Computed values

With rev-vdW-DF2, we obtain for Al(CH3)2Cl2(ads) → Al(CH3)Cl2(ads) + CH3(ads) on Al/Cu-terminated θ CuAl2(101) (remark: this method puts whole depositions too far uphill) a reaction energy relative to isolated adsorbed species, without coadsorbate interactions of -0.38 eV.
With harmonic transition-state theory on RPBE//rev-vdW-DF2, we obtain for the reaction TaCp2N* → TaCpN* + (Cp)* on N-terminated ε-TaN(10-11) a log10 of the reverse rate constant in s⁻¹ at 300 °C, per site at unit coverages of 6.1.
Calculations on the C3≡Si• center with its central Si replaced by As near the polar-face 4H-SiC/SiO2 interface (d = 0.8 Å into 4H-SiC, interface 1: SiO2/Si-face 4H-SiC(0001)) with TASK (remark: one site in one model; one charge is only metastable; the same calculation in HSE06 missed its lab check) yield an E(+2/+1) − E_V in terms of the 4H-SiC valence band edge of -0.60 eV.
With hybrid DFT (HSE06), we obtain for a vacancy–Be defect pair (V_N–Be_Ga) in wurtzite GaN (P63mc) (minimum-energy configuration at every charge state) (remark: not checked against measurements) a hydrostatic strain-induced shift in formation energy for charge state q = 0 at ΔV/V = -1.5% of -162 meV, a hydrostatic strain-induced shift in formation energy for charge state q = 0 at ΔV/V = +1.5% of 143 meV, a ΔE_form (-2% biaxial strain, (001) plane, q = 0) of -624 meV, a ΔE_form (+2% biaxial strain, (001) plane, q = 0) of 477 meV, a formation energy at -1% strain under [100] uniaxial stress relative to the unstrained crystal, charge state 0, energetically most favourable orientation of -98 meV and a formation energy at +1% strain under [100] uniaxial stress relative to the unstrained crystal, charge state 0, energetically most favourable orientation of 89 meV.
With DFT (r2SCAN), we obtain for Al-site Au (Au_Al) in 2H-AlN (spin state with total moment 2 μB for defect charge +2 and 3 μB for defect charge +1) (remark: one charge would lose its carrier to a band; from an extrapolated curve; such values missed their lab check) an E(q = +2, R_eq of q = +1) − E(q = +2, R_eq of q = +2) of 0.42 eV and an electron–phonon coupling strength (Huang–Rhys factor) in charge state +2, from the geometry of charge state +1 of 15.
With DD-r²SCAN, we obtain for Hf on Al's site next to Mg on Al's site in theta-Al2O3 (C2/m) (in its lowest form at each charge) (remark: not checked against measurements) a trap level E_t − E_v (1+/0) of 1.29 eV, a pressure coefficient of the (+1/0) transition level relative to the valence band maximum of -9 meV/GPa and a pressure dependence of the (+1/0) level depth below E_C, d(E_C − E_T)/dP of 54 meV/GPa.
With r²SCAN+rVV10, we obtain for SiMe3Cl adsorbed on amorphous Si3N4 with 4.3 F and 4.3 NH per nm² (molecular adsorption, coverage 0.86 nm⁻²) (remark: not checked against measurements; one small patch, and a learned potential made the glass; the surface is metastable, as it has a lower form) an adsorption energy (negative if bound) of -0.62 eV.
Calculations on a Li–Al defect pair (Li_Ga–Al_Ga) in beta-Ga2O3 (charge 0, spin 1, on the Ga site with 4 O at a mean 1.84 Å and the Ga site with 6 O at a mean 2.00 Å, about C1 symmetry) with PBEsol on HSE06 geometries yield a net spin magnetization summed over all Al sites of -0.01 electrons, a net spin magnetization summed over all Ga sites of -0.03 electrons, a net spin magnetization summed over all Li sites of -0.01 electrons and a net spin magnetization summed over all O sites of 2.04 electrons.
Calculations on a Cl atom (bonded to 3 Rh of the surface; one of 2 alike) of the adsorbed product of the step SiH2Cl* → SiH2* + Cl* (earlier: SiH2Cl2 dissociates at its bond to Cl) on Rh(111) (clean surface) (surface coverage 1.01 nm⁻²) with r²SCAN+rVV10 (remark: the product may have lower forms) yield a closest Cl–Rh contact distance to the surface of 2.39 angstrom, a maximum bond length r_max(Cl–Rh_surf) of 2.49 angstrom and a z coordinate relative to the highest non-hydrogen atom of the slab without adsorbate of 1.9 angstrom.
With PBEsol ΔSCF on r²SCAN geometries, we obtain for a Ti–Mg defect pair (Ti_In–Mg_In) in bixbyite In2O3 (charge 0, on the In site with 6 O at 2.18 Å and the In site with 6 O at 2.13 to 2.23 Å, atom: O with 1 Ti at 2.06 Å, 2 In at 2.13 to 2.20 Å and 1 Mg at 2.15 Å, 2.1 Å from the defect) (remark: such values missed their lab check) an E_B(O 1s) − E_B(O 1s, perfect crystal) of -0.24 eV.
Calculations on an Y–Ti defect pair (Y_Zr–Ti_Hf) in HfZrO4 (Pc) (ferroelectric orthorhombic phase with alternating (001) planes of Hf and Zr, q = -1) with DFT (r2SCAN) (remark: such values missed their lab check) yield an O 1s XPS binding energy shift from the pristine host (initial-state approximation, one atom 0.9 Å away from the defect center) of -0.11 eV, an O 1s XPS binding energy shift from the pristine host (initial-state approximation, one atom 2.1 Å away from the defect center) of 0.20 eV, an O 1s XPS binding energy shift from the pristine host (initial-state approximation, one atom 2.2 Å away from the defect center) of -0.35 eV, an O 1s XPS binding energy shift from the pristine host (initial-state approximation, one atom 2.6 Å away from the defect center) of -0.20 eV, an O 1s XPS binding energy shift from the pristine host (initial-state approximation, one atom 2.7 Å away from the defect center) of -0.04 eV and an O 1s XPS binding energy shift from the pristine host (initial-state approximation, one atom 2.8 Å away from the defect center) of -0.27 eV.
With hybrid DFT (HSE06), we obtain for Hf-site W (W_Hf) in HfO2 (Pca21) (spin state with total moment 1 μB for defect charge -5 and 0 μB for defect charge -6) (remark: one charge is never the lowest (negative U); the same atoms are lower as another defect; an unsure charge correction; such energies were too low in their lab check) a vertical defect-to-conduction-band transition energy, initial charge -6 of 1.44 eV and a vertical emission energy for radiative hole capture at charge state -6 of 4.65 eV.
With DFT (r2SCAN), we obtain for Al-site Sc (Sc_Al) in Al7BN8 (Cm) (ordered compound, not a random alloy, Wyckoff site 4b, 4 × N at d_avg = 1.90 Å) a number of unpaired spins in charge state +2 of 0.0, a number of unpaired spins in charge state 0 of 0.0, a number of unpaired spins in charge state -1 of 1, a number of unpaired spins in charge state -2 of 0.0 and a Sc site-projected magnetic moment inside the PAW augmentation sphere, defect charge -1 of 0.18 μ_B.
With RPBE on r²SCAN geometries, we obtain for Co in an interstitial position (Co_i) in Mo3Si (Pm-3n) (remark: not checked against measurements) a solution energy of Co relative to bulk Co of 4.29 eV.
With RPBE, we obtain for the reconfigured defect derived from N substituting for Pt in Pt2Si (I4/mmm) (remark: not checked against measurements; a host atom left its site as it relaxed) a relative formation energy of N (most stable site = 0) under extreme Pt-rich conditions, at which a native defect forms at no energy cost of 0.21 eV, a relative formation energy of N (most stable site = 0) under extreme Si-rich conditions, at which a native defect forms at no energy cost of 0.00 eV and an E_f − E_f,min for N sites at mid-range chemical potentials of 0.00 eV.
Calculations on a bilayer of BiTeCl (Cl-Bi-Te from the bottom) on BiTeCl (Te-Bi-Cl from the bottom) in AbC AbC stacking (sites lettered from the bottom, anions in capitals) with rev-vdW-DF2 (remark: not checked against measurements; sensitive to the choice of valence shells) yield a distance from the top atomic plane of the lower layer to the bottom atomic plane of the upper layer of 2.678 angstrom.
Calculations on an antiparallel bilayer of WGe2N4 in AbBcBbA BaAcAaB stacking (anion positions in capital letters, lowest atomic plane first) with optB86b-vdW (remark: not checked against measurements) yield an E_v vs. top-surface vacuum level of -5.404 eV and a conduction-band minimum (CBM) measured from the upper-surface vacuum level of -4.189 eV.
Calculations on a freestanding 0.65-nm-thick (111)-oriented thin film of HfN (Fm-3m) (5-layer slab, Hf-terminated on both sides) with PBEsol on rescaled r²SCAN geometries yield a largest atomic moment, m_max of 0.28 μ_B, a minimum local magnetic moment (negative if antiparallel to the largest) of -0.01 μ_B and a Σμ_i over all atoms in the 5-atom cell of 0.55 μ_B.
With r²SCAN+rVV10, we obtain for the etch step (*Si)3SiBr + HCl(g) → (*Si)2SiBrCl + *SiH (HCl breaking the Si-Si back bond) on Si(111) surface with each topmost Si atom bonded to one Br atom (in-plane cell area of 1.15 nm²) (remark: its k-points omit Γ, so the gap may be too wide) a pre-reaction highest occupied energy level of the slab with respect to vacuum of -5.68 eV and a slab LUMO energy vs. vacuum before the reaction step of -4.40 eV.
With hybrid DFT (HSE06), we obtain for interstitial O near the interface of amorphous Al2O3 on amorphous InGaZnO4 (5.0 Å into the amorphous Al2O3 from interface 2, bonded to 1 O at charge +2, bonded to 3 Al at charge -2, Fermi level at the VBM of amorphous InGaZnO4, against O2 molecules) (remark: one site in one model; its depth differs with its charge; not checked against measurements) a defect formation energy in charge state +1 of -0.12 eV and a defect formation energy in charge state -2 of 5.03 eV.
Calculations on GaAlAs2 (P-4m2) with S on 6.25% of the As sites (1.4×10²¹ cm⁻³) (ordered alloy, periodic array of neutral dopants, at the undoped r2SCAN lattice, no spin-orbit coupling) with LAK on r²SCAN geometries (remark: not checked against measurements) yield a v_doped/v_undoped (band velocity at the Fermi surface, supercell folding corrected) of 0.95, an unfolded-band spectral weight at k_F of 89 %, a S-derived fraction of the band at the Fermi level E_F of 5.4 % and a band weight on replaced host atom (undoped, at FS) of 2.5 %.
With a mean-field microkinetic model on rev-vdW-DF2 (worse than guessing on published processes), we obtain for thermal ALD of Ru on Ru(0001) from [RuCl2(CO)3]2, then AlH3(N(CH3)3) (doses: 10 Pa for 2 s then 100 Pa for 10 s, with 5 s purges) (remark: this model missed its lab check; the model has no sink for the precursor's carbon, so any that stays limits growth; some by-products' volatility is assumed; saturation is unsure, as dense layers rebuild the surface; by-products leave only because the model's crowding weakens their binding; growth, with solid Al2O3 favoured; the co-reactant alone keeps depositing its own metal) a net growth per cycle (GPC) of Ru at 100 °C of 5.3 atoms/nm².
Calculations on a P–C defect pair (P_Si–C_Si) in 3C-SiC (3C polytype, charge +1, Cs symmetry, local vibrational mode: the 3rd highest of 6, mostly of atoms other than the defect's C and P, in a phonon gap) with DFT (r2SCAN) yield a fraction of the mode's kinetic energy on one C atom 1.67 Å from the defect C (larger fraction of 2 such atoms) of 0.19, a fraction of the mode's kinetic energy on a C atom 1.67 Å from the defect C (smaller fraction of 2 such atoms) of 0.18, a fractional contribution to the mode kinetic energy from one C neighbor 1.69 Å from the defect's C of 0.10, a greater of the fractional contributions to the mode kinetic energy from the 2 C neighbours 1.81 Å away from the P of the defect of 0.08, a kinetic energy fraction of the mode localized on the smaller contributor of the 2 C neighbors at 1.81 Å from the defect P of 0.06 and a mode KE fraction on one nearby C of 0.04.
With hybrid DFT (HSE06), we obtain for a Sn–Si defect pair (Sn_Ga–Si_As) in ZB GaAs (minimum-energy configuration at every charge state) a minimum principal component of the elastic dipole tensor for q = 0 (positive = expansive) of 4.1 eV, a P_2 (q = 0), elastic dipole tensor eigenvalue with P_1 ≤ P_2 ≤ P_3 (positive for expansion) of 4.1 eV and an elastic dipole tensor, max. principal value (q = 0, > 0 for expansion) of 4.4 eV.
Calculations on Al on Ti's site next to interstitial H in rutile TiO2 (P42/mnm) (charge +1, spin 1/2, about C1 symmetry, nucleus: Ti with 6 O at 1.83 to 2.16 Å, 2.14 Å from the atom with the most spin) with r²SCAN on HSE06 geometries yield a ⁴⁷Ti QCC of 18.7 MHz and a Voronoi spin population of the atom of -0.018 electrons.
With ωB97M-V//ωB97X-D3(BJ), we obtain for gaseous GaMe3(SMe2) (name: (dimethyl sulfide)trimethylgallium) a S 3p character of the added electron's orbital in the dissociated anion of 77 %, a C 2p character of the added electron's orbital in the dissociated anion of 16 %, a H 1s character of the added electron's orbital in the dissociated anion of 4 % and a root-mean-square radius of the orbital occupied by the excess electron in the dissociated anion of 2.0 angstrom.
Calculations on an O vacancy–N complex near the amorphous Al2O3/bixbyite In2O3(001) interface (distance from interface 1 into the amorphous Al2O3: 1.2 Å) with DFT (r2SCAN) (remark: one site in one model; a lower structure may be missing; includes a wider rearrangement of the stack; not checked against measurements) yield a binding energy relative to an isolated N atom with the Fermi level at midgap of bixbyite In2O3 (positive = bound) of 1.81 eV.
With hybrid DFT (HSE06), we obtain for an interstitial N2 molecule in amorphous In-Ga-Zn oxide (In:Ga:Zn = 10:1:1) (mean over sites beside voids) (remark: a learned potential made the glass; not checked against measurements; a lower hop is often missed; one hop doesn't show how mobile it is) a lowest E_m (single N2 hop, q = 0) of 1.31 eV.
Calculations on the GeH2(GeH3)-GeH3 + HO2⁻ reaction (aqueous Ge-Ge oxidation, cluster model of Ge) (single-step oxidation, etchant concentration 1 mol L⁻¹, no added explicit H2O) with PBE0-D3(BJ)/SMD//B3LYP-D4 (remark: this method missed its lab check; with so few waters the separated reactants lie too high, so the etchant seems too reactive) yield a ΔG(separated reactants → reactant complex) at 25 °C of 25.1 kJ mol⁻¹, a transition-state Gibbs free energy relative to separated reactants, formation of 2 Ge-O bonds with Ge-Ge and O-O cleavage at 25 °C of 73.4 kJ mol⁻¹ and a Gibbs energy ΔG of the post-reactive complex relative to the reactants at infinite separation (25 °C) of -315.9 kJ mol⁻¹.
Calculations on the system of one Ar atom and an unsupported 1H-MoSe2 monolayer with one vacant Se site in its upper face (physisorbed above the sheet, at its energy minimum) with HSE06-D3(BJ) on r²SCAN+rVV10 geometries yield a theoretical Γ–Γ electronic gap with 80 membrane atoms per supercell of 1.59 eV.
With r²SCAN molecular dynamics, we obtain for the recoil ejection of SiF3 from the surface of OH-terminated a-SiO2, reconstructed, then dosed with HF at 5.5 nm⁻² (whole SiF3 group kicked along the outward surface normal, 2 Si–O bonds to the surface, group's Si atom 1.77 Å below the topmost atom, 1.45 nm² cell, 0 K) (remark: not checked against measurements; it probably comes clear as an ion, and the cost of making it neutral is counted; a learned potential made the glass; the threshold for a recoil of one of its atoms alone could be quite different) a min. recoil energy required for ejection of 23.1 eV and a threshold recoil energy normalized to the frozen-atom removal energy of 2.30.
Calculations on a surface Al atom (bonded to 6 Al, and to Cl and W of the adsorbate; 0.3 Å above the adsorbate-free surface's top heavy atom) beside the adsorbed product of the step WCl5 → WCl4* + Cl* on Al(111) (clean surface) (surface coverage 0.91 nm⁻²) with r²SCAN ΔSCF on r²SCAN+rVV10 geometries (remark: its lab check passed, but had no case like this; the product may have lower forms) yield an E_B(Al 2p3/2) (E_F = 0, calibrated to one experimental line) of 73.20 eV, an Al 2p3/2 chemical shift referenced to the substrate's own Al 2p3/2 line of 0.55 eV, an initial-state contribution to the Al 2p3/2 core-level shift relative to the substrate peak of 0.50 eV and a final-state (screening) contribution to the Al 2p3/2 binding energy shift from the substrate line of 0.05 eV.